DFT results

With HSE, we obtain for the Mg–Si complex (MgSi–SiC) in 4H-SiC (4H polytype, charge +1, spin 1/2, on the hexagonal site of Si and the quasi-cubic site of C, about Cs symmetry, nucleus: C with 4 Si at 1.86 to 1.90 Å, 3.44 Å from the atom with the most spin, mean of 2 alike) (remark: this charge is never the stable one) an A<sub>iso</sub>(¹³C) of 6.86 MHz, a ¹³C anisotropic hyperfine parameter b (A∥ = a + 2b) of 2.40 MHz, a N↑ − N↓ in the atom's Voronoi cell of 0.020 electrons, a PAW-sphere s spin population of the atom of 0.001 electrons and a local p-channel spin population (PAW-sphere projection) of 0.011 electrons. Calculations on the N–S complex (NC–SC) in diamond (C) (charge 0, spin 1/2, about Cs symmetry, nucleus: C with 4 C at 1.53 to 1.57 Å, 2.89 Å from the atom with the most spin, mean of 2 alike) with PBEsol on HSE06 geometries (remark: this charge is never the stable one) yield an A<sub>iso</sub>(¹³C) of 27.1 MHz, a ¹³C anisotropic hyperfine parameter b (A∥ = a + 2b) of 0.27 MHz and a N↑ − N↓ in the atom's Voronoi cell of 0.009 electrons. With HSE, we obtain for the C–Y complex (CO–YZr) in hafnium zirconium oxide (HfZrO<sub>4</sub>) (space group Pc, #7) (polar orthorhombic phase, Hf and Zr in alternate (001) planes, charge +2, spin 1/2, on the O site with 2 Hf and 2 Zr at a mean 2.19 Å, about C1 symmetry, nucleus: C with 2 O at 1.38 to 1.39 Å, 1 Hf at 2.26 Å and 2 Zr at 2.34 to 2.75 Å, part of the defect and with the most spin) an A<sub>iso</sub>(¹³C) of 73.2 MHz, a ¹³C anisotropic hyperfine parameter b (A∥ = a + 2b) of 63.1 MHz, a N↑ − N↓ in the atom's Voronoi cell of 0.564 electrons, a PAW-sphere s spin population of the atom of 0.021 electrons and a local p-channel spin population (PAW-sphere projection) of 0.314 electrons.